Relaxed structures from a DFT study of Ti substituting for Ni at the coincidence interface of NiAl(110) with Ru(0001)

They can include metastable forms and reference structures, such as a clean host or a free molecule. Learned potentials proposed many of the starting structures, and made any amorphous part.

A periodic cell (Al56Ni55Ru60Ti), relaxed in r2SCAN with the first 31 atoms held:
172
Lattice="0 8.0993 0 -11.4542 -4.0497 0 -1.27 0 22.9982" pbc="T T T"
Ru -9.828 -2.694 18.972
Ru -12.131 -1.323 18.952
Ru -7.493 -1.332 18.971
Ru -9.79 0.001 18.965
Ru -5.289 0.001 19.039
Ru -12.131 1.324 18.952
Ru -7.493 1.334 18.971
Ru -2.93 1.272 18.964
Ru -9.828 2.695 18.972
Ru -5.188 2.766 18.962
Ru -12.036 4.05 19.011
Ru -7.566 4.05 18.987
Ru -5.188 5.334 18.962
Ru -2.93 6.829 18.964
Ru -2.924 4.05 19.089
Al -11.429 -2.161 21.174
Al -8.602 -2.043 21.175
Ni -7.287 0.001 21.225
Ni -4.118 0.001 21.246
Ni -1.669 0.001 21.24
Al -5.777 1.871 21.181
Al -8.602 2.044 21.175
Al -11.429 2.162 21.174
Al -2.874 2.252 21.186
Ni -9.928 4.05 21.223
Ni -4.55 4.05 21.21
Ni -1.196 4.05 21.193
Al -2.874 5.849 21.186
Al -5.777 6.229 21.181
Ni -10.062 0.001 21.402
Ni -7.091 4.05 21.38
Ni -8.78 -2.047 0.232
Ni -5.899 -2.006 0.234
Al -4.456 0 0.214
Ni -8.778 2.049 0.232
Ni -5.899 2.007 0.234
Ni -3.041 2.035 0.203
Ni -0.187 2.036 0.202
Al -10.233 4.05 0.195
Al -1.614 4.05 0.215
Ni -3.039 6.068 0.204
Ni -0.188 6.066 0.201
Al -10.219 0.002 0.298
Al -7.337 0 0.277
Al -1.62 0.002 0.297
Al -7.327 4.051 0.258
Al -4.459 4.051 0.31
Ni -8.791 4.05 2.237
Al -10.222 -2.028 2.257
Al -7.345 -2.025 2.266
Ni -8.782 0.001 2.283
Ni -5.899 0.001 2.258
Ni -3.058 0 2.274
Ni -0.189 0 2.262
Al -10.222 2.029 2.257
Al -7.345 2.025 2.266
Al -4.474 2.022 2.267
Al -1.623 2.027 2.259
Ni -5.909 4.05 2.282
Ni -3.036 4.049 2.284
Ni -0.208 4.05 2.277
Al -4.474 6.078 2.267
Al -1.624 6.073 2.259
Ni -11.659 -2.026 4.29
Ni -8.794 -2.022 4.278
Al -10.228 -0.002 4.287
Al -7.343 -0.001 4.287
Al -4.494 -0.002 4.296
Al -1.628 -0.001 4.286
Ni -11.659 2.024 4.289
Ni -8.794 2.019 4.277
Ni -5.914 2.03 4.292
Ni -3.055 2.022 4.303
Al -10.221 4.048 4.27
Al -7.365 4.048 4.276
Al -4.478 4.048 4.298
Al -1.631 4.048 4.302
Ni -5.913 6.066 4.291
Ni -3.055 6.075 4.303
Al -10.236 -2.031 6.316
Al -7.372 -2.024 6.293
Ni -11.666 -0.003 6.307
Ni -8.798 -0.004 6.291
Ni -5.925 -0.003 6.337
Ni -3.063 -0.003 6.297
Al -10.235 2.024 6.316
Al -7.373 2.018 6.293
Al -4.483 2.02 6.337
Al -1.635 2.025 6.342
Ni -11.646 4.046 6.286
Ni -8.821 4.047 6.285
Ni -5.929 4.046 6.282
Ni -3.054 4.046 6.343
Al -4.483 6.073 6.336
Al -1.635 6.067 6.343
Al -7.415 4.045 8.242
Al -10.225 -0.005 8.27
Al -7.38 -0.004 8.329
Al -4.503 -0.004 8.338
Al -1.608 -0.006 8.253
Ni -8.81 2.03 8.35
Ni -5.974 2.009 8.321
Al -4.513 4.044 8.299
Ni -5.972 6.081 8.319
Ni -11.653 -2.026 8.402
Ni -8.809 -2.04 8.351
Ni -11.649 2.015 8.403
Al -10.24 4.046 8.355
Al -1.621 4.047 8.357
Ni -3.05 2.024 8.475
Ni -3.054 6.065 8.476
Ni -6.055 4.042 10.116
Ni -8.853 -0.005 10.24
Ni -5.929 -0.004 10.347
Al -10.167 -2.215 10.414
Al -7.365 -1.947 10.417
Ni -11.29 -0.002 10.398
Al -7.368 1.939 10.419
Al -4.671 2.082 10.406
Al -10.165 2.211 10.413
Ni -11.857 4.048 10.369
Ni -8.65 4.048 10.362
Ni -3.295 4.046 10.389
Al -4.677 6.004 10.406
Al -1.54 2.374 10.457
Al -1.538 5.719 10.456
Ti -2.873 -0.01 10.596
Ru -10.48 4.054 12.544
Ru -1.389 4.053 12.535
Ru -10.557 -1.275 12.648
Ru -5.949 -1.337 12.626
Ru -8.176 0.005 12.598
Ru -10.558 1.284 12.649
Ru -5.95 1.347 12.628
Ru -1.343 1.296 12.649
Ru -8.27 2.739 12.63
Ru -3.61 2.681 12.619
Ru -5.923 4.058 12.594
Ru -8.27 5.369 12.63
Ru -3.608 5.431 12.617
Ru -1.341 6.81 12.646
Ru -3.719 0.01 12.699
Ru -9.791 -2.692 14.736
Ru -7.496 -1.353 14.736
Ru -12.084 -1.343 14.738
Ru -9.757 0.004 14.733
Ru -12.083 1.348 14.739
Ru -7.495 1.36 14.738
Ru -9.793 2.698 14.736
Ru -5.19 2.71 14.714
Ru -7.482 4.054 14.701
Ru -5.19 5.398 14.717
Ru -5.235 0.003 14.802
Ru -2.903 1.351 14.76
Ru -12.057 4.052 14.782
Ru -2.921 4.052 14.752
Ru -2.904 6.756 14.756
Ru -10.529 4.051 16.842
Ru -1.393 4.053 16.819
Ru -5.965 -1.364 16.867
Ru -10.55 -1.339 16.873
Ru -8.248 0 16.874
Ru -3.702 0.001 16.852
Ru -10.55 1.34 16.876
Ru -1.376 1.343 16.895
Ru -5.963 1.367 16.868
Ru -8.259 2.706 16.86
Ru -3.667 2.705 16.883
Ru -5.984 4.05 16.875
Ru -8.259 5.396 16.863
Ru -3.666 5.398 16.883
Ru -1.377 6.758 16.893

A periodic cell (Al56Ni55Ru60Ti), relaxed in r2SCAN with the first 31 atoms held:
172
Lattice="0 8.0993 0 -11.4542 -4.0497 0 -1.27 0 22.9982" pbc="T T T"
Ru -9.828 -2.694 18.972
Ru -12.131 -1.323 18.952
Ru -7.493 -1.332 18.971
Ru -9.79 0.001 18.965
Ru -5.289 0.001 19.039
Ru -12.131 1.324 18.952
Ru -7.493 1.334 18.971
Ru -2.93 1.272 18.964
Ru -9.828 2.695 18.972
Ru -5.188 2.766 18.962
Ru -12.036 4.05 19.011
Ru -7.566 4.05 18.987
Ru -5.188 5.334 18.962
Ru -2.93 6.829 18.964
Ru -2.924 4.05 19.089
Al -11.429 -2.161 21.174
Al -8.602 -2.043 21.175
Ni -7.287 0.001 21.225
Ni -4.118 0.001 21.246
Ni -1.669 0.001 21.24
Al -5.777 1.871 21.181
Al -8.602 2.044 21.175
Al -11.429 2.162 21.174
Al -2.874 2.252 21.186
Ni -9.928 4.05 21.223
Ni -4.55 4.05 21.21
Ni -1.196 4.05 21.193
Al -2.874 5.849 21.186
Al -5.777 6.229 21.181
Ni -10.062 0.001 21.402
Ni -7.091 4.05 21.38
Ni -8.763 -2.045 0.232
Ni -5.885 -2.004 0.234
Al -4.44 0.001 0.214
Ni -8.762 2.049 0.232
Ni -5.884 2.008 0.234
Ni -3.026 2.037 0.203
Ni -0.17 2.038 0.203
Al -10.215 4.05 0.198
Al -1.598 4.051 0.214
Ni -3.024 6.068 0.204
Ni -0.172 6.066 0.202
Al -10.201 0.003 0.298
Al -7.322 0.001 0.275
Al -1.603 0.003 0.3
Al -7.313 4.052 0.258
Al -4.446 4.052 0.309
Ni -8.755 4.052 2.245
Al -10.185 -2.027 2.26
Al -7.314 -2.023 2.268
Ni -8.746 0.003 2.281
Ni -5.872 0.002 2.259
Ni -3.034 0.002 2.278
Ni -0.153 0.002 2.267
Al -10.185 2.032 2.26
Al -7.314 2.028 2.268
Al -4.45 2.024 2.266
Al -1.594 2.028 2.257
Ni -5.885 4.052 2.286
Ni -3.012 4.051 2.277
Ni -0.175 4.052 2.273
Al -4.449 6.08 2.266
Al -1.594 6.076 2.257
Ni -11.609 -2.025 4.281
Ni -8.733 -2.018 4.289
Al -10.178 0.001 4.281
Al -7.294 0.002 4.295
Al -4.456 0.001 4.3
Al -1.586 0.001 4.282
Ni -11.609 2.027 4.282
Ni -8.733 2.02 4.288
Ni -5.877 2.031 4.301
Ni -3.023 2.025 4.294
Al -10.163 4.051 4.282
Al -7.318 4.051 4.293
Al -4.444 4.051 4.296
Al -1.59 4.051 4.287
Ni -5.876 6.071 4.301
Ni -3.023 6.078 4.295
Al -10.173 -2.03 6.299
Al -7.293 -2.023 6.335
Ni -11.614 0 6.287
Ni -8.734 0 6.285
Ni -3.011 0 6.3
Al -10.173 2.03 6.299
Al -7.293 2.024 6.334
Al -4.442 2.021 6.341
Al -1.579 2.028 6.312
Ni -11.595 4.049 6.284
Ni -8.733 4.05 6.328
Ni -5.871 4.05 6.307
Ni -3.004 4.05 6.31
Al -4.443 6.079 6.341
Al -1.58 6.071 6.313
Ni -5.867 0 6.354
Al -10.194 -0.001 8.245
Ni -8.761 -2.041 8.334
Al -7.342 0 8.325
Al -1.544 -0.001 8.261
Ni -8.762 2.041 8.333
Al -7.286 4.05 8.322
Al -4.428 4.049 8.29
Al -10.174 4.051 8.338
Al -1.561 4.051 8.349
Ni -11.599 -2.02 8.357
Al -4.388 0.001 8.354
Ni -11.597 2.02 8.358
Ni -2.976 2.037 8.38
Ni -2.979 6.062 8.379
Ni -5.847 2.001 8.452
Ni -5.847 6.099 8.452
Ni -8.932 0.002 10.224
Ni -5.978 0.001 10.335
Ni -11.676 4.052 10.315
Ni -8.603 4.051 10.344
Al -10.137 -2.188 10.396
Al -7.411 -1.855 10.402
Ni -11.39 0.002 10.357
Ni -2.605 0.002 10.362
Al -4.308 1.712 10.436
Al -7.411 1.858 10.402
Al -10.137 2.193 10.396
Al -1.53 2.25 10.403
Ni -3.195 4.051 10.366
Al -1.532 5.853 10.402
Al -4.308 6.39 10.437
Ti -5.767 4.05 10.652
Ru -1.412 4.054 12.535
Ru -5.958 -1.393 12.574
Ru -10.585 -1.274 12.626
Ru -8.194 0.004 12.588
Ru -3.729 0.005 12.594
Ru -10.585 1.281 12.627
Ru -1.395 1.276 12.632
Ru -5.958 1.401 12.573
Ru -3.679 2.741 12.619
Ru -8.265 2.753 12.61
Ru -10.505 4.054 12.553
Ru -8.266 5.354 12.61
Ru -3.681 5.364 12.621
Ru -1.393 6.831 12.63
Ru -5.975 4.054 12.863
Ru -9.81 -2.688 14.725
Ru -7.503 -1.351 14.725
Ru -12.104 -1.347 14.711
Ru -9.769 0.003 14.708
Ru -5.241 0.003 14.729
Ru -2.933 1.341 14.721
Ru -12.103 1.352 14.711
Ru -7.503 1.357 14.728
Ru -9.81 2.693 14.724
Ru -2.934 6.762 14.718
Ru -5.2 2.684 14.813
Ru -12.063 4.051 14.76
Ru -7.548 4.053 14.811
Ru -2.931 4.052 14.77
Ru -5.2 5.422 14.816
Ru -3.709 0.002 16.834
Ru -10.538 4.05 16.839
Ru -1.396 4.051 16.814
Ru -10.563 -1.337 16.866
Ru -5.974 -1.34 16.874
Ru -8.26 0 16.872
Ru -10.563 1.338 16.868
Ru -5.973 1.342 16.874
Ru -1.385 1.342 16.874
Ru -8.279 2.687 16.877
Ru -3.656 2.696 16.893
Ru -5.997 4.05 16.901
Ru -8.278 5.414 16.878
Ru -3.655 5.405 16.895
Ru -1.387 6.759 16.872

A periodic cell (Al56Ni55Ru60Ti), relaxed in r2SCAN with the first 31 atoms held:
172
Lattice="0 8.0993 0 -11.4542 -4.0497 0 -1.27 0 22.9982" pbc="T T T"
Ru -9.828 -2.694 18.972
Ru -12.131 -1.323 18.952
Ru -7.493 -1.332 18.971
Ru -9.79 0.001 18.965
Ru -5.289 0.001 19.039
Ru -12.131 1.324 18.952
Ru -7.493 1.334 18.971
Ru -2.93 1.272 18.964
Ru -9.828 2.695 18.972
Ru -5.188 2.766 18.962
Ru -12.036 4.05 19.011
Ru -7.566 4.05 18.987
Ru -5.188 5.334 18.962
Ru -2.93 6.829 18.964
Ru -2.924 4.05 19.089
Al -11.429 -2.161 21.174
Al -8.602 -2.043 21.175
Ni -7.287 0.001 21.225
Ni -4.118 0.001 21.246
Ni -1.669 0.001 21.24
Al -5.777 1.871 21.181
Al -8.602 2.044 21.175
Al -11.429 2.162 21.174
Al -2.874 2.252 21.186
Ni -9.928 4.05 21.223
Ni -4.55 4.05 21.21
Ni -1.196 4.05 21.193
Al -2.874 5.849 21.186
Al -5.777 6.229 21.181
Ni -10.062 0.001 21.402
Ni -7.091 4.05 21.38
Ni -8.782 -2.046 0.232
Ni -5.902 -2.005 0.234
Al -4.458 0.001 0.214
Ni -8.78 2.048 0.232
Ni -5.902 2.008 0.234
Ni -3.043 2.036 0.204
Ni -0.187 2.037 0.202
Al -10.234 4.05 0.198
Al -1.615 4.05 0.213
Ni -3.041 6.067 0.205
Ni -0.189 6.066 0.201
Al -10.218 0.003 0.296
Al -7.34 0.001 0.276
Al -1.62 0.002 0.3
Al -7.331 4.051 0.257
Al -4.464 4.052 0.31
Ni -8.794 4.051 2.244
Al -10.22 -2.028 2.26
Al -7.354 -2.024 2.268
Ni -8.786 0.001 2.283
Ni -5.909 0.001 2.256
Ni -3.063 0.001 2.276
Ni -0.185 0.001 2.272
Al -10.22 2.031 2.26
Al -7.354 2.026 2.268
Al -4.484 2.022 2.265
Al -1.623 2.027 2.256
Ni -5.924 4.051 2.282
Ni -3.041 4.051 2.274
Ni -0.204 4.051 2.268
Al -4.484 6.079 2.265
Al -1.623 6.075 2.256
Ni -11.651 -2.026 4.288
Ni -8.796 -2.02 4.295
Al -10.227 0 4.287
Al -7.355 0 4.292
Al -4.507 0 4.292
Al -1.63 0 4.285
Ni -11.651 2.027 4.289
Ni -8.796 2.02 4.294
Ni -5.938 2.031 4.293
Ni -3.062 2.022 4.287
Al -10.219 4.05 4.288
Al -7.377 4.05 4.29
Al -4.494 4.05 4.286
Al -1.633 4.05 4.28
Ni -5.939 6.068 4.292
Ni -3.062 6.077 4.287
Al -10.234 -2.031 6.336
Al -7.388 -2.025 6.334
Ni -11.679 0 6.278
Ni -8.803 -0.001 6.299
Ni -5.952 -0.002 6.339
Ni -3.072 -0.002 6.294
Al -10.234 2.029 6.336
Al -7.388 2.022 6.334
Al -4.501 2.019 6.301
Al -1.634 2.025 6.318
Ni -11.655 4.049 6.3
Ni -8.816 4.048 6.329
Ni -5.944 4.049 6.289
Ni -3.055 4.048 6.296
Al -4.501 6.077 6.3
Al -1.634 6.072 6.318
Al -10.288 -0.002 8.234
Al -7.391 -0.002 8.348
Al -4.51 -0.001 8.332
Al -1.653 -0.003 8.269
Ni -5.92 2.01 8.325
Al -10.259 4.048 8.343
Al -7.383 4.048 8.291
Al -4.479 4.046 8.261
Ni -5.918 6.083 8.325
Ni -11.69 -2.032 8.402
Ni -11.688 2.028 8.403
Ni -3.075 2.032 8.351
Al -1.652 4.049 8.354
Ni -3.078 6.063 8.35
Ni -8.844 -2.023 8.477
Ni -8.843 2.018 8.475
Ni -5.88 4.045 10.125
Ni -3.05 -0.003 10.237
Ni -11.536 -0.001 10.347
Al -7.242 -2.055 10.408
Ni -5.968 -0.001 10.357
Ni -0.619 -0.001 10.412
Al -7.247 2.049 10.409
Al -4.537 1.956 10.417
Al -1.737 2.206 10.416
Ni -8.597 4.049 10.381
Ni -3.253 4.049 10.373
Al -1.737 5.891 10.415
Al -4.538 6.139 10.418
Al -10.362 -2.397 10.452
Al -10.358 2.394 10.451
Ti -9.102 -0.006 10.6
Ru -10.499 4.052 12.539
Ru -5.921 -1.355 12.632
Ru -10.536 -1.294 12.637
Ru -8.113 0.004 12.621
Ru -3.699 0.007 12.611
Ru -10.535 1.3 12.638
Ru -5.921 1.362 12.633
Ru -8.263 2.72 12.624
Ru -3.605 2.714 12.634
Ru -5.937 4.057 12.603
Ru -1.394 4.055 12.555
Ru -8.265 5.39 12.622
Ru -3.606 5.392 12.637
Ru -1.333 1.306 12.659
Ru -1.334 6.799 12.657
Ru -9.787 -2.686 14.733
Ru -12.082 -1.346 14.733
Ru -9.765 0.003 14.747
Ru -2.909 1.343 14.721
Ru -12.082 1.352 14.732
Ru -9.788 2.692 14.733
Ru -5.191 2.717 14.724
Ru -7.492 4.054 14.697
Ru -5.191 5.391 14.727
Ru -2.91 6.763 14.719
Ru -7.487 -1.362 14.777
Ru -5.219 0.004 14.755
Ru -7.487 1.368 14.778
Ru -12.058 4.052 14.792
Ru -2.916 4.051 14.773
Ru -3.699 0.001 16.839
Ru -10.529 4.051 16.843
Ru -1.389 4.053 16.82
Ru -5.952 -1.357 16.87
Ru -10.553 -1.339 16.882
Ru -8.25 0.001 16.877
Ru -10.553 1.34 16.883
Ru -1.382 1.345 16.885
Ru -5.95 1.36 16.87
Ru -8.263 2.708 16.874
Ru -3.664 2.699 16.876
Ru -5.986 4.05 16.88
Ru -8.263 5.393 16.875
Ru -3.664 5.404 16.876
Ru -1.383 6.758 16.884

A periodic cell (Al56Ni55Ru60Ti), relaxed in r2SCAN with the first 31 atoms held:
172
Lattice="0 8.0993 0 -11.4542 -4.0497 0 -1.27 0 22.9982" pbc="T T T"
Ru -9.828 -2.694 18.972
Ru -12.131 -1.323 18.952
Ru -7.493 -1.332 18.971
Ru -9.79 0.001 18.965
Ru -5.289 0.001 19.039
Ru -12.131 1.324 18.952
Ru -7.493 1.334 18.971
Ru -2.93 1.272 18.964
Ru -9.828 2.695 18.972
Ru -5.188 2.766 18.962
Ru -12.036 4.05 19.011
Ru -7.566 4.05 18.987
Ru -5.188 5.334 18.962
Ru -2.93 6.829 18.964
Ru -2.924 4.05 19.089
Al -11.429 -2.161 21.174
Al -8.602 -2.043 21.175
Ni -7.287 0.001 21.225
Ni -4.118 0.001 21.246
Ni -1.669 0.001 21.24
Al -5.777 1.871 21.181
Al -8.602 2.044 21.175
Al -11.429 2.162 21.174
Al -2.874 2.252 21.186
Ni -9.928 4.05 21.223
Ni -4.55 4.05 21.21
Ni -1.196 4.05 21.193
Al -2.874 5.849 21.186
Al -5.777 6.229 21.181
Ni -10.062 0.001 21.402
Ni -7.091 4.05 21.38
Ni -8.761 -2.046 0.231
Ni -5.881 -2.004 0.234
Al -4.436 0.001 0.211
Ni -8.76 2.049 0.232
Ni -5.881 2.008 0.234
Ni -3.021 2.036 0.202
Ni -0.166 2.036 0.202
Al -10.212 4.051 0.196
Al -1.593 4.05 0.215
Ni -3.019 6.068 0.203
Ni -0.168 6.067 0.201
Al -10.2 0.003 0.298
Al -7.322 0.001 0.275
Al -1.599 0.003 0.297
Al -7.31 4.052 0.257
Al -4.44 4.052 0.31
Ni -8.756 4.052 2.239
Al -10.184 -2.026 2.26
Al -7.313 -2.023 2.265
Ni -8.75 0.003 2.283
Ni -5.866 0.003 2.251
Ni -3.019 0.002 2.268
Ni -0.148 0.002 2.262
Al -10.184 2.031 2.26
Al -7.313 2.028 2.266
Al -4.438 2.024 2.26
Al -1.582 2.029 2.257
Ni -5.879 4.052 2.283
Ni -2.996 4.051 2.281
Ni -0.166 4.052 2.279
Al -4.438 6.079 2.26
Al -1.582 6.075 2.257
Ni -11.6 -2.026 4.294
Ni -8.743 -2.017 4.287
Al -10.176 0.001 4.297
Al -7.293 0.001 4.284
Al -4.442 0.001 4.278
Al -1.572 0.001 4.28
Ni -11.6 2.028 4.293
Ni -8.743 2.02 4.286
Ni -5.864 2.032 4.282
Ni -2.999 2.025 4.29
Al -10.163 4.051 4.279
Al -7.314 4.051 4.282
Al -4.426 4.051 4.288
Al -1.571 4.051 4.3
Ni -5.864 6.07 4.282
Ni -2.999 6.077 4.289
Al -10.172 -2.026 6.331
Al -7.286 -2.025 6.293
Ni -11.6 0 6.332
Ni -8.725 0 6.294
Ni -5.843 0 6.312
Ni -3.007 0 6.274
Al -10.172 2.027 6.33
Al -7.285 2.025 6.293
Al -4.416 2.022 6.317
Al -1.563 2.03 6.336
Ni -8.743 4.05 6.311
Ni -5.851 4.049 6.286
Ni -2.984 4.05 6.315
Ni -11.585 4.051 6.284
Al -4.416 6.077 6.316
Al -1.563 6.07 6.336
Al -1.587 -0.001 8.228
Ni -8.684 -2.03 8.318
Al -10.154 -0.001 8.283
Al -7.263 -0.001 8.295
Ni -8.684 2.029 8.316
Ni -5.843 2.009 8.338
Al -7.295 4.049 8.28
Al -4.424 4.048 8.283
Al -10.144 4.05 8.338
Ni -5.84 6.089 8.338
Al -4.404 0 8.358
Ni -2.99 2.042 8.405
Al -1.556 4.05 8.358
Ni -2.992 6.056 8.403
Ni -11.604 -2.04 8.474
Ni -11.603 2.039 8.476
Ni -8.701 -0.001 10.172
Ni -5.887 4.048 10.162
Ni -2.834 -0.001 10.31
Al -9.965 -2.067 10.383
Al -7.239 -2.002 10.412
Ni -11.285 0.002 10.399
Ni -5.917 0 10.353
Al -4.485 1.917 10.429
Al -7.241 2.002 10.414
Al -9.962 2.068 10.381
Ni -3.333 4.049 10.419
Ni -8.622 4.05 10.357
Al -4.486 6.182 10.43
Al -1.653 2.382 10.458
Al -1.657 5.719 10.458
Ti -11.825 4.048 10.625
Ru -10.452 4.053 12.49
Ru -1.419 4.054 12.53
Ru -10.593 -1.286 12.644
Ru -5.956 -1.344 12.627
Ru -8.213 0.006 12.592
Ru -3.737 0.006 12.614
Ru -10.594 1.296 12.644
Ru -5.956 1.351 12.628
Ru -8.276 2.721 12.632
Ru -5.978 4.056 12.623
Ru -8.276 5.388 12.631
Ru -1.407 1.331 12.662
Ru -3.653 2.715 12.656
Ru -3.654 5.391 12.658
Ru -1.406 6.775 12.66
Ru -12.101 -1.351 14.736
Ru -7.512 -1.346 14.736
Ru -9.785 0.004 14.704
Ru -2.943 1.345 14.746
Ru -12.102 1.358 14.736
Ru -7.511 1.353 14.738
Ru -5.222 2.715 14.729
Ru -7.521 4.055 14.722
Ru -5.221 5.392 14.731
Ru -2.943 6.761 14.745
Ru -9.814 -2.686 14.752
Ru -5.244 0.003 14.755
Ru -9.814 2.692 14.754
Ru -12.081 4.052 14.766
Ru -2.937 4.052 14.788
Ru -3.715 0.002 16.842
Ru -10.545 4.051 16.84
Ru -1.401 4.052 16.823
Ru -5.973 -1.355 16.861
Ru -10.564 -1.338 16.881
Ru -8.262 0 16.874
Ru -10.565 1.339 16.882
Ru -1.392 1.341 16.89
Ru -5.971 1.359 16.861
Ru -8.269 2.702 16.867
Ru -3.679 2.7 16.883
Ru -6 4.05 16.883
Ru -8.27 5.4 16.869
Ru -3.678 5.404 16.884
Ru -1.392 6.76 16.889

A periodic cell (Al56Ni55Ru60Ti), relaxed in r2SCAN with the first 31 atoms held:
172
Lattice="0 8.0993 0 -11.4542 -4.0497 0 -1.27 0 22.9982" pbc="T T T"
Ru -9.828 -2.694 18.972
Ru -12.131 -1.323 18.952
Ru -7.493 -1.332 18.971
Ru -9.79 0.001 18.965
Ru -5.289 0.001 19.039
Ru -12.131 1.324 18.952
Ru -7.493 1.334 18.971
Ru -2.93 1.272 18.964
Ru -9.828 2.695 18.972
Ru -5.188 2.766 18.962
Ru -12.036 4.05 19.011
Ru -7.566 4.05 18.987
Ru -5.188 5.334 18.962
Ru -2.93 6.829 18.964
Ru -2.924 4.05 19.089
Al -11.429 -2.161 21.174
Al -8.602 -2.043 21.175
Ni -7.287 0.001 21.225
Ni -4.118 0.001 21.246
Ni -1.669 0.001 21.24
Al -5.777 1.871 21.181
Al -8.602 2.044 21.175
Al -11.429 2.162 21.174
Al -2.874 2.252 21.186
Ni -9.928 4.05 21.223
Ni -4.55 4.05 21.21
Ni -1.196 4.05 21.193
Al -2.874 5.849 21.186
Al -5.777 6.229 21.181
Ni -10.062 0.001 21.402
Ni -7.091 4.05 21.38
Ni -8.797 -2.047 0.23
Ni -5.916 -2.005 0.232
Al -4.471 0 0.214
Ni -8.795 2.048 0.23
Ni -5.916 2.007 0.233
Ni -3.057 2.035 0.203
Ni -0.203 2.038 0.202
Al -10.25 4.05 0.196
Al -1.633 4.05 0.213
Ni -3.056 6.066 0.204
Ni -0.204 6.064 0.202
Al -10.235 0.001 0.293
Al -7.354 0 0.274
Al -1.634 0.001 0.299
Al -7.345 4.051 0.257
Al -4.477 4.05 0.31
Ni -8.827 4.05 2.242
Al -10.254 -2.03 2.257
Al -7.382 -2.026 2.26
Ni -8.818 0 2.274
Ni -5.933 0 2.252
Ni -3.087 0 2.274
Ni -0.218 0 2.272
Al -10.253 2.03 2.257
Al -7.382 2.025 2.26
Al -4.508 2.022 2.264
Al -1.651 2.025 2.258
Ni -5.948 4.05 2.281
Ni -3.067 4.049 2.276
Ni -0.237 4.05 2.266
Al -4.508 6.077 2.264
Al -1.652 6.074 2.259
Ni -8.843 -2.023 4.282
Al -10.272 -0.002 4.281
Al -7.397 -0.002 4.273
Al -4.545 -0.002 4.286
Al -1.667 -0.002 4.293
Ni -8.843 2.019 4.281
Ni -5.978 2.029 4.281
Ni -3.099 2.02 4.291
Ni -0.242 2.023 4.293
Al -10.267 4.048 4.288
Al -7.42 4.048 4.279
Al -4.533 4.048 4.286
Al -1.675 4.048 4.29
Ni -5.977 6.067 4.279
Ni -3.099 6.076 4.292
Ni -0.242 6.073 4.294
Al -10.29 -2.034 6.333
Al -7.44 -2.027 6.313
Ni -11.721 -0.003 6.284
Ni -8.844 -0.004 6.273
Ni -6.017 -0.003 6.309
Ni -3.129 -0.004 6.291
Al -10.29 2.027 6.333
Al -7.441 2.02 6.313
Al -4.573 2.02 6.293
Al -1.682 2.022 6.331
Ni -11.705 4.046 6.332
Ni -8.873 4.046 6.309
Ni -6.008 4.046 6.283
Ni -3.12 4.047 6.313
Al -4.573 6.072 6.293
Al -1.682 6.071 6.332
Al -10.272 -0.006 8.219
Al -4.611 -0.004 8.287
Al -1.712 -0.006 8.284
Ni -6.029 2.005 8.34
Ni -3.186 2.025 8.315
Al -7.446 4.045 8.276
Al -4.579 4.044 8.287
Al -1.736 4.046 8.327
Ni -6.027 6.085 8.339
Ni -3.188 6.065 8.317
Ni -8.876 -2.046 8.405
Al -7.464 -0.004 8.356
Ni -8.88 2.036 8.404
Al -10.311 4.047 8.361
Ni -11.727 -2.014 8.475
Ni -11.722 2.004 8.475
Ni -3.192 -0.007 10.157
Ni -6.01 4.041 10.164
Ni -9.044 -0.005 10.304
Al -7.399 -1.916 10.433
Ni -5.967 -0.003 10.354
Ni -0.601 -0.002 10.414
Al -7.403 1.907 10.433
Al -4.643 2.008 10.414
Al -1.925 2.051 10.384
Ni -8.566 4.047 10.399
Ni -3.258 4.046 10.363
Al -1.92 6.038 10.385
Al -4.646 6.08 10.415
Al -10.229 -2.377 10.465
Al -10.23 2.372 10.466
Ti -11.534 -0.006 10.569
Ru -10.47 4.052 12.541
Ru -1.407 4.059 12.473
Ru -5.917 -1.342 12.629
Ru -8.131 0.004 12.602
Ru -3.658 0.008 12.597
Ru -5.918 1.35 12.629
Ru -3.6 2.705 12.633
Ru -5.902 4.057 12.622
Ru -3.601 5.403 12.636
Ru -10.475 -1.296 12.653
Ru -10.477 1.302 12.656
Ru -1.289 1.327 12.655
Ru -8.235 2.741 12.651
Ru -8.236 5.367 12.652
Ru -1.291 6.784 12.653
Ru -7.471 -1.35 14.745
Ru -12.053 -1.337 14.729
Ru -5.189 0.003 14.733
Ru -12.053 1.344 14.728
Ru -2.881 1.35 14.709
Ru -7.47 1.357 14.747
Ru -5.175 2.711 14.728
Ru -7.464 4.054 14.728
Ru -5.175 5.396 14.732
Ru -2.882 6.758 14.708
Ru -9.768 -2.694 14.766
Ru -9.737 0.004 14.761
Ru -9.769 2.699 14.765
Ru -12.042 4.051 14.778
Ru -2.906 4.05 14.794
Ru -3.683 0.002 16.827
Ru -10.522 4.051 16.847
Ru -1.376 4.053 16.817
Ru -5.944 -1.353 16.859
Ru -10.543 -1.338 16.886
Ru -8.233 0 16.878
Ru -10.543 1.339 16.887
Ru -1.372 1.344 16.889
Ru -5.942 1.355 16.86
Ru -8.245 2.703 16.87
Ru -3.654 2.696 16.881
Ru -5.973 4.05 16.885
Ru -8.244 5.398 16.872
Ru -3.653 5.406 16.88
Ru -1.373 6.758 16.888
